Computed values

[r2SCANh] triclinic Ag16Al15SbSe8S24 in P1: net spin moment = 0.00 μ_B/atom
[r2SCAN] CrZrVTe4 in Cm: equilibrium crystal shape (ECS) elongation = 1.097, degree of flatness of the equilibrium particle shape = 1.55, largest {hkl} Wulff area fraction = 41 %, mean surface energy of the equilibrium morphology = 0.41 J/m^2, nanoparticle formation energy (size 5 nm) = -0.614 eV atom⁻¹, sphericity of the Wulff shape = 0.85